Calculated properties

GGA-PBEsol gives AuCs<sub>2</sub>As [Cmcm] a theoretical lowest direct band-gap energy E<sub>dir</sub> of 0.890 eV.